Calculated properties

CuBiTe (C2/c) by r2SCAN => average distance from the Cu site to its 6 nearest neighbors 2.810 Å